Calculated properties

Crystal & Theory & Remark & PKa at 25 °C \\
\hline
the aqueous equilibrium [TaF2(OH)4]⁻ ⇌ [TaOF2(OH)3]²⁻ + H⁺ & r²SCAN-D4/SMD//B3LYP-D4 with no outer waters and a literature proton hydration energy & the same calculation in ωB97M-V/SMD missed its lab check; the method's mean absolute error on like measurements is 4.0 log units & 11.7 \\